{"compound": "AlInNb2O8", "space_group": "P2", "method": "OFR2", "enthalpy of mixing ΔH_mix from the P2/c end members InNbO₄ and AlNbO₄ [meV/atom]": 28.26}